Simulation summary

Q: What does rev-vdW-DF2 give for an adatom of Sb on free-standing monolayer 2H-WS2 (remark: such values missed their lab check)?
A: The (+/0) level relative to the valence band maximum is 0.43 eV, the (+/0) level's depth below the conduction band minimum is 1.44 eV, the ε(+1/0) vs. vacuum is -5.50 eV, the (0/-) level relative to the valence band maximum is 1.76 eV, the (0/-) level's depth below the conduction band minimum is 0.11 eV and the ε(0/-1) vs. vacuum is -4.17 eV.

Task: estimate the ωB97M-V//ωB97X-D3(BJ) result for gaseous Cu(PF3) (name: (trifluorophosphine)copper).
Answer: Cu 4s contribution to the orbital occupied by the extra electron at the optimized anion geometry 72 %, P 3p contribution to the orbital occupied by the extra electron at the optimized anion geometry 13 %, F 2p contribution to the orbital occupied by the extra electron at the optimized anion geometry 5 %, P 3s contribution to the orbital occupied by the extra electron at the optimized anion geometry 4 %, share of the attached electron's orbital in the relaxed anion not accounted for by the isolated atoms' occupied shells 5 % and RMS radius of the excess-electron orbital in the relaxed anion 2.2 Å

Q: What does r2SCAN-D4//ωB97X-D3(BJ) give for the F-loss channel forming NbOF⁻ in DEA to gaseous NbOF₂ (remark: not checked against measurements; a ground state's spin is unsure)?
A: The thermochemical threshold at 0 K is 5.01 eV.

Q: What does DFT (r2SCAN) give for nitrogen substituting for oxygen in amorphous indium gallium zinc oxide (In:Ga:Zn = 1:2:1) (O site whose first shell was Ga (1.95, 1.98 Å), Zn (2.03 Å) and In (2.16 Å), electron chemical potential at the CBM, atomic chemical potentials set by ½N₂ and ½O₂) (remark: a learned potential made the glass; not checked against measurements, and a related check on crystals missed; one site in one model)?
A: The E_form, charge state +1 is 5.14 eV and the E_form, charge state -1 is 3.67 eV.

Q: What does ωB97M-V//ωB97X-D3(BJ) give for gaseous (CH3)2NC(NH)NCH(CH3)2 (remark: not checked against measurements)?
A: The adiabatic electron affinity (AEA) is 2.09 eV.

Task: estimate the harmonic transition-state theory on RPBE//rev-vdW-DF2 result for the reaction Co(CH3N(CH3)CH2CHN(CH3)CH3)Cl2* → CoCl2* + CH3N(CH3)CH2CHN(CH3)CH3* on Co(0001) (remark: a reactant or product has no intact minimum).
Answer: log10 of the site-normalized backward rate constant in s⁻¹ at unit coverages, 300 °C 5.0

Task: estimate the DFT (r2SCAN) result for a Ga atom (with a share of the trapped electrons; neighbours O at 1.83, 1.87 and 1.89 Å; nearest metal In at 2.62 Å; 4.23 Å from the defect) at interstitial H (charge -1; as a hydroxyl; nearest metals In at 2.8 Å, In at 2.8 Å, In at 2.9 Å, In at 3.0 Å and In at 3.1 Å) in amorphous In-Ga-Zn oxide (In:Ga:Zn = 2:1:1) (remark: such values missed their lab check; a learned potential made the glass; it may ionize in a larger cell; metals trap two of the electrons, and in HSE06 such forms are almost never as stable as charge +1; includes a lasting rearrangement of the glass).
Answer: C_Q(⁷¹Ga) 14.3 MHz and quadrupolar asymmetry 0.60

Q: What does HSE06 on r2SCAN+rVV10 geometries give for an α-phase In₂Se₃ monolayer (-4% isotropic in-plane strain, all dipoles reversed in unison, cell fixed along the path) (remark: not checked against measurements; not at this method's own saddle)?
A: The switching barrier is 20.54 meV per 5-atom cell.